First-principles data

Crystal  Symmetry  System  Functional  Result  measured
La-Y-Ag compound LaYAg2  Amm2, #38  -  PBEsol  D(E) averaged from about 0.2 eV below to about 0.2 eV above E_F 1.007 states/eV per atom; mean Fermi speed 2.582 10⁵ m/s; isotropic shear modulus μ (Hill approximation) 9.80 GPa; E_Hill 27.89 GPa; Drude ħω_p (rms average over x, y and z) 3.172 eV; direction-averaged resistivity scaling figure of merit (ρ_0λ) 16.58 10⁻¹⁶ Ω m²  -
VTiCN  R3m  at 5 GPa  r2SCAN+rVV10  D(E) averaged from about 0.2 eV below to about 0.2 eV above E_F 0.400 states/eV per atom; mean Fermi speed 4.483 10⁵ m/s  -
Zr-Ir compound ZrIr7  Fm-3m, #225  -  OFR2  D(E) averaged from about 0.2 eV below to about 0.2 eV above E_F 0.734 states/eV per atom  -
Zr3CoPtNiAl3  P-6  -  PBEsol  D(E) averaged from about 0.2 eV below to about 0.2 eV above E_F 0.473 states/eV per atom; isotropic shear modulus μ (Hill approximation) 63.10 GPa; E_Hill 167.0 GPa; c11 245.0 GPa; c12 86.64 GPa; c13 144.1 GPa  -
MgHf2C (magnesium hafnium carbide)  P6_3/mmc, #194  -  r2SCAN  D(E) averaged from about 0.2 eV below to about 0.2 eV above E_F 0.572 states/eV per atom  -
γ2′-CdAu  -  at the lattice parameters of ZrAu  r2SCAN  D(E) averaged from about 0.2 eV below to about 0.2 eV above E_F 0.292 states/eV per atom; mean Fermi speed 12.47 10⁵ m/s; Drude ħω_p (rms average over x, y and z) 9.011 eV; direction-averaged resistivity scaling figure of merit (ρ_0λ) 8.826 10⁻¹⁶ Ω m²  -
Li-Ga compound Li3Ga  Fm-3m, #225  ε_biax = -1.2% in the (110) plane  MVS  D(E) averaged from about 0.2 eV below to about 0.2 eV above E_F 0.361 states/eV per atom; mean Fermi speed 8.888 10⁵ m/s  -
Pd-Ag-Cu compound PdAgCu  P3m1, #156  -  LDA  D(E) averaged from about 0.2 eV below to about 0.2 eV above E_F 0.392 states/eV per atom; mean Fermi speed 7.629 10⁵ m/s  -
Ag-Sn compound AgSn2  I4/mcm, #140  -  PBEsol  D(E) averaged from about 0.2 eV below to about 0.2 eV above E_F 0.404 states/eV per atom; Drude ħω_p (rms average over x, y and z) 7.174 eV; free-carrier plasma energy in the ab plane 7.098 eV; ω_p ∥ c 7.324 eV; direction-averaged resistivity scaling figure of merit (ρ_0λ) 10.39 10⁻¹⁶ Ω m²; bulk resistivity × MFP, basal plane 10.54 10⁻¹⁶ Ω m²  -
Sc3AlN  P63/mmc  -  HSE06  D(E) averaged from about 0.2 eV below to about 0.2 eV above E_F 0.622 states/eV per atom; isotropic shear modulus μ (Hill approximation) 59.17 GPa; E_Hill 145.0 GPa; c11 197.2 GPa; c12 42.14 GPa; c13 25.60 GPa  Sc3AlN (cubic, Pm-3m): Young's modulus 249 GPa
HfTi3  P4/mmm  -  HSE06  D(E) averaged from about 0.2 eV below to about 0.2 eV above E_F 1.145 states/eV per atom; mean Fermi speed 3.994 10⁵ m/s  -
Mg-Y-Sc compound Mg3Y2Sc  P4/mmm, #123  -  r2SCAN  D(E) averaged from about 0.2 eV below to about 0.2 eV above E_F 1.121 states/eV per atom; isotropic shear modulus μ (Hill approximation) 28.08 GPa; E_Hill 70.02 GPa; c11 61.63 GPa; c12 37.27 GPa; c13 38.48 GPa  -
V2Nb2CN3  P4mm, #99  -  WC  D(E) averaged from about 0.2 eV below to about 0.2 eV above E_F 0.722 states/eV per atom  -
LaHf2CoIr  Cmcm  -  r2SCAN+rVV10  D(E) averaged from about 0.2 eV below to about 0.2 eV above E_F 0.780 states/eV per atom  -
ordered W0.5Mo0.5Rh  P4/mmm, #123  -  SOGGA  D(E) averaged from about 0.2 eV below to about 0.2 eV above E_F 0.468 states/eV per atom; mean Fermi speed 7.230 10⁵ m/s; isotropic shear modulus μ (Hill approximation) 173.5 GPa; E_Hill 440.5 GPa; c11 644.7 GPa; c12 99.33 GPa  -
TiSnS2Te2  P3m1, #156  -  mBEEF  D(E) averaged from about 0.2 eV below to about 0.2 eV above E_F 0.277 states/eV per atom  -